## polar orthorhombic (Pca21) ZrO2 with Sc on 6.25% of the cation sites and Cl on 3.12% of the anion sites, fully relaxed, single Zr30Sc2O62Cl2 SQS
hybrid DFT (HSE06) results
remark: not checked against measurements
a-axis lattice constant: 5.296 Å
b lattice parameter: 5.084 Å
c: 5.111 Å

## silicon-doped rocksalt Zn0.67Mg0.33O, dopant site fraction 2.08%, compensating cation-vacancy site fraction 2.08%, fully relaxed, single Zn30Mg16SiO48 SQS
r2SCAN+rVV10 results
remark: not checked against measurements
a-axis lattice constant: 4.226 Å

## perovskite CaTiO3 with 4 K for Ca and 4 Nb for Ti in 8 formula units, one quasi-random cell, stress-free, space group P1, pseudocubic axes a ≤ b ≤ c
r2SCAN+rVV10 results
remark: not checked against measurements
a-axis lattice constant: 3.895 Å
b-axis lattice constant: 3.900 Å
lattice constant c: 3.950 Å
Vf.u.: 60.01 Å^3

## rutile TiO2 with 1 Ti replaced by Zn and 2 O by F in a supercell of 16 formula units, stress-free C2/m cell, most stable ordering found, in the frame of the ideal rutile cell with a ≤ b
r2SCAN+rVV10 results
remark: not checked against measurements
a-axis lattice constant: 4.598 Å
b-axis lattice constant: 4.598 Å
lattice constant c: 2.957 Å
Vf.u.: 31.25 Å^3
maximum absolute deviation of the lattice angles α, β, γ from 90°: 0.7 degrees

## layered hexagonal phase of ZnO with gallium on 4.17% of the cation sites and a compensating cation-vacancy concentration of 2.08% of those sites, constrained to stay flat, fully relaxed, single Zn45Ga2O48 SQS
DFT (LDA) results
a-axis lattice constant: 3.369 Å
c: 4.413 Å

## layered hexagonal phase of Zn0.67Mg0.33O with tin on 4.17% of the cation sites and a compensating cation-vacancy concentration of 4.17% of those sites, constrained to stay flat, fully relaxed, single Zn28Mg16Sn2O48 SQS
r2SCAN+rVV10 results
remark: not checked against measurements
a-axis lattice constant: 3.449 Å
c: 4.359 Å

## rock-salt ZnO co-doped with 16.7 at.% Li and 16.7 at.% Y (cation basis), fully relaxed, single Zn32Li8Y8O48 SQS
DFT (LDA) results
remark: not checked against measurements
a-axis lattice constant: 4.308 Å

## rutile TiO2 with 4 V for Ti and 1 Ti vacancy in 16 formula units, lowest arrangement found, stress-free, space group C2, the ideal rutile cell's axes a ≤ b
r2SCAN+rVV10 results
remark: not checked against measurements
a-axis lattice constant: 4.569 Å
b-axis lattice constant: 4.569 Å
lattice constant c: 2.934 Å
Vf.u.: 30.62 Å^3
maximum absolute deviation of the lattice angles α, β, γ from 90°: 0.2 degrees

## Ca-Ti co-doped h-BN-like AlN (8.33% Ca, 8.33% Ti of cation sites), constrained to be planar, +1% biaxial strain relative to the wurtzite phase's (0001) plane, one Al40Ca4Ti4N48 SQS cell
DFT (r2SCAN) results
remark: not checked against measurements
a-axis lattice constant: 3.216 Å
c: 4.435 Å

## wurtzite Zn0.67Mg0.33O:Ge with 4.17% cation-site substitution and 4.17% of cation sites vacant for charge compensation, fully relaxed, single Zn28Mg16Ge2O48 SQS
DFT (LDA) results
remark: not checked against measurements
a-axis lattice constant: 3.214 Å
c: 5.084 Å

## rock salt AlN with As on 2.08% of the anion sites, stress-free, Al48N47As cell
r2SCAN+rVV10 results
remark: not checked against measurements
a-axis lattice constant: 4.067 Å

## P-substituted zinc blende Al0.67Sc0.33N (4.17% of anion sites), fully relaxed, single Al32Sc16P2N46 SQS
r2SCAN+rVV10 results
remark: not checked against measurements
a-axis lattice constant: 4.574 Å

## rock salt-type AlN:Fe (8.33% of cations), fully relaxed, single Al44Fe4N48 SQS
r2SCAN+rVV10 results
remark: not checked against measurements; an electronic state is unsure
a-axis lattice constant: 4.056 Å

## layered hexagonal (held flat) AlN with Ga on 16.7% of the cation sites and La on 16.7% of the cation sites, stress-free, one quasi-random Al32Ga8La8N48 cell
DFT (PBEsol) results
remark: not checked against measurements
a-axis lattice constant: 3.469 Å
c: 4.486 Å

## (110)-oriented BaTiO3/BaSnO3 perovskite superlattice, alternating 1 and 1 cation layers, zero stress, space group P4mm, pseudocubic axes with a ≤ b
DFT (PBEsol) results
remark: not checked against measurements
a-axis lattice constant: 4.030 Å
b-axis lattice constant: 4.030 Å
lattice constant c: 4.119 Å
Vf.u.: 66.89 Å^3
average cation–anion–cation bond angle between linked octahedra: 176.1 degrees

## wurtzite-structure ZnO containing 8.33 at.% sodium and 8.33 at.% boron relative to total cations, fully relaxed, single Zn40Na4B4O48 SQS
hybrid DFT (HSE06) results
remark: not checked against measurements
a-axis lattice constant: 3.259 Å
c: 5.146 Å